With rev-vdW-DF2, we obtain for AlH(CH3)* → Al(CH3)* + H* on the Al-terminated Al3Ti(110) surface (remark: this method missed its lab check) an activation energy from the adsorbed reactant of 0.29 eV.
Calculations on COOH(ads) → CO2(ads) + H(ads) on Al-terminated θ-phase CuAl2(001) with rev-vdW-DF2 (remark: this method missed its lab check) yield an activation energy from the adsorbed reactant of 0.84 eV.